- reaction Ru(cymene)(chd)* → Ru(cyclo[C(CH(CH3)2)CHCHC(CH2)CHCH])(chd)* + H* on Ru(0001) precovered with 0.6 cymene per nm², 1.59 nm² cell, chd: 1,3-cyclohexadiene, cymene: p-cymene: r²SCAN+rVV10//rev-vdW-DF2 (remark: the same calculation in rev-vdW-DF2 missed its lab check on clean surfaces' barriers; any barrier to entering the layer is left out) energy of the transition state relative to the gas-phase reactant -1.46 eV
- Al2Ti (Cmmm), interstitial N, with the a axis shorter than b: PBEsol + defect scattering theory (remark: not checked against measurements) residual resistivity in the dilute limit (averaged over directions) 22.3 μΩ cm per at.%
- aqueous cleavage of the Sb-O bond of Sb(OH)2-OSb(OH)2 (a cluster model of the native oxide of a III-V compound of Sb) by H3PO4, 1 M etchant, 3 more waters treated explicitly, associative channel: ωB97M-V/SMD//B3LYP-D4 (remark: this method missed its lab check) Gibbs energy of the reactant complex relative to the separated reactants (25 °C) 17.1 kJ/mol, Gibbs energy of the first transition state relative to the separated reactants (Sb-O forms and H transfer, 25 °C) 24.6 kJ/mol, Gibbs energy of the intermediate relative to the separated reactants (adduct, 25 °C) 7.8 kJ/mol, Gibbs energy of the product complex relative to the separated reactants (25 °C) 10.6 kJ/mol
- Ge-doped rutile TiO$_{2}$ (1 Ge replacing Ti in 8 formula units), fully strained epitaxial (101) film on MoO$_{2}$, P1 phase, ideal rutile axes: r²SCAN+rVV10 (remark: this method missed its lab check; the cell is polar, so this may be a frozen ferroelectric's response; r2SCAN+rVV10 missed a lab check of how strain shifts anatase's soft mode; undoped rutile TiO2 comes out much too soft) soft-mode frequency along a 57 cm-1, soft-mode frequency along b 100 cm-1, soft-mode frequency along c 110 cm-1, soft-mode share of the ionic permittivity along a 0.19, soft-mode share of the ionic permittivity along b 0.47, soft-mode share of the ionic permittivity along c 0.40